{"formula": "Sn3Ge5Si2O20", "sg": "Cmm2, no. 35", "case": "(112) facet", "xc": "r²SCAN", "surface energy [J/m²]": 1.0}
{"formula": "KMgB4", "sg": "P6/mmm", "case": "spin-orbit: if heavy", "xc": "r²SCAN with the coupling to phonons", "Sommerfeld coefficient γ in r2SCAN, with any correction for spin-orbit coupling [mJ/(mol K²)]": 6.02}
{"formula": "PtTl2", "sg": "I4/mcm, no. 140", "xc": "r²SCAN", "net moment [μB per atom]": 0.0}
{"formula": "Ta2OsIrSnSb", "sg": "R3m, no. 160", "xc": "r²SCAN+rVV10", "density [g/cm³]": 13.87, "cohesive energy [eV/atom]": 6.99}
{"formula": "Ba3Sb2As2", "sg": "Fdd2, no. 43", "xc": "r²SCAN+rVV10", "density [g/cm³]": 5.23, "energy above competing phases [meV/atom]": 25, "cohesive energy [eV/atom]": 3.75}
{"formula": "LaTh4GaAs4", "sg": "I4/m, no. 87", "case": "spin-orbit: if heavy", "xc": "the Boltzmann equation for a metal (on r²SCAN's electron-phonon coupling, with PBEsol's spin-orbit correction)", "phonon-limited resistivity at 300 K [μΩ cm]": 35.50, "phonon-limited resistivity at 300 K along the best direction in r2SCAN, with any correction for spin-orbit coupling [μΩ cm]": 30.87, "ratio of the highest to the lowest resistivity by direction in r2SCAN, with any correction for spin-orbit coupling": 1.24, "mean free path of electrons at 300 K in r2SCAN, with any correction for spin-orbit coupling [nm]": 7.5, "Drude lifetime of the electrons at 300 K in r2SCAN, with any correction for spin-orbit coupling [fs]": 14.4, "resistivity at 300 K of a square wire 8 nm wide in r2SCAN, with any correction for spin-orbit coupling [μΩ cm]": 48.7}
{"formula": "RbInSn3Ge2", "sg": "Cmc21, no. 36", "xc": "r²SCAN", "net moment [μB per atom]": 0.0}
{"formula": "Sr2CaTi3Pd6Sb6", "sg": "P3m1", "case": "(0001) surface", "xc": "r²SCAN", "surface energy [J/m²]": 0.9}
{"formula": "Pt2GeS6", "sg": "P-31m", "xc": "r²SCAN+rVV10", "calculated least direct gap [eV]": 1.41}
{"formula": "Ti9Sn4O26", "sg": "C2/m, no. 12", "case": "(100) facet", "xc": "r²SCAN", "surface energy [J/m²]": 0.8}
{"formula": "Pd5BH4", "sg": "R-3m", "xc": "r²SCAN", "net moment [μB per atom]": 0.0}
{"formula": "Bi3Fe2GaO9", "sg": "Cc, no. 9", "xc": "r²SCAN+U, with HSE06's ε∞", "largest longitudinal piezoelectric voltage coefficient [mV m/N]": 125.8, "largest coupling of a longitudinal thickness vibration [%]": 37.8, "largest coupling of a shear thickness vibration [%]": 61.2, "largest harvesting figure e31,f²/ε [GPa]": 59.4}
{"formula": "Hg2AsP3", "sg": "Pc, no. 7", "case": "temperature: 300", "xc": "derived from AMSET without the carriers' screening of phonons (r²SCAN's bands fitted to HSE06's, with spin-orbit coupling), and from the phonons' Boltzmann equation (r²SCAN+rVV10)", "peak figure of merit with holes at 600 K for the lattice scaled from 300 K": 1.68}
{"formula": "TlV3O8", "sg": "P21/m, no. 11", "xc": "r²SCAN+U", "calculated band gap [eV]": 2.0}
{"formula": "ZnAlNOF6", "sg": "C2/m", "case": "(021) surface", "xc": "r²SCAN", "surface energy [J/m²]": 0.5}
{"formula": "CdTe2", "sg": "Pnnm, no. 58", "case": "(101) facet", "xc": "r²SCAN+rVV10", "surface energy [J/m²]": 0.3}